Simulation summary

crystal; symmetry; system; functional; remark; result
Ca₂SnGeS₄; No. 10; -; LDA; -; bulk modulus 68 GPa
D022 tantalum trialuminide; No. 139; (001) in-plane biaxial strain of +2%, no out-of-plane cell relaxation; MACE-MPA-0 (machine-learned potential); without LO-TO splitting; highest zone-center phonon frequency 322 cm⁻¹
intermetallic Ru₂Cu₃; No. 139; -; HSE06; -; computed band gap 0.00 eV
manganese disilicide (MnSi₂); No. 225; -; SCAN; -; computed band gap 0.00 eV
zinc thiogallate (ZnGa₂S₄); No. 111; -; PBEsol; -; volume 20.4 Å³ per atom
CdPSeTe₂; No. 12; -; HSE06+D3; -; computed smallest direct gap 1.628 eV
Li₂CdGeS₂Se₂; No. 5; -; PBEsol; doubtful; hole mass (harmonic mean over directions) 0.572 m_e
B₁₂AsP; No. 160; -; LDA; doubtful; hole mass (harmonic mean over directions) 0.763 m_e
O1-NiO2; P-3m1; +0.8% uniaxial strain along [1-100]; HSE06+D3; doubtful: two programs disagree under rVV10; computed band gap 2.60 eV
bismuth arsenate (BiAsO₄); No. 88; -1.5% (110) biaxial strain; r2SCAN+D3(BJ)-ATM; -; static dielectric constant 28.4
RbK2OCl; P4/mbm; -; LDA (VWN); -; computed band gap 0.70 eV
In₄BAs₃Sb₂; No. 8; -; r2SCAN; -; density of states within about 0.2 eV of the Fermi level 0.066 states/eV per atom